Calculations on the gas-phase silylation reaction TaI5 + Si2Cl6 → Ta(SiCl3)I4 + SiCl3I with ωB97X-D3(BJ) yield a Ta-I distance (reacting bond in the first reactant) of 2.61 Å, a Ta-I Mayer bond order (reacting bond in the first reactant) of 1.26, a Hirshfeld charge on the Ta in the first reactant of 0.34 e, a Si-Si distance (reacting bond in the second reactant) of 2.31 Å, a Si-Si Mayer bond order (reacting bond in the second reactant) of 0.90 and a Hirshfeld charge on the Si at the reaction site in the second reactant of 0.24 e.
Calculations on the pre-reactive complex for the protonolysis reaction Ta(CH3O)I4 + CH3OH → Ta(CH3O)2I3 + HI in the gas phase (singlet state) with ωB97X-D3(BJ) yield a Ta-I distance (bond that the reaction breaks) of 2.73 Å, a Ta-I Mayer bond order (bond that the reaction breaks) of 1.01, a H-O distance (bond that the reaction breaks) of 0.97 Å, a H-O Mayer bond order (bond that the reaction breaks) of 0.91, a Ta-O distance (bond that the reaction forms) of 2.26 Å and a Ta-O Mayer bond order (bond that the reaction forms) of 0.39.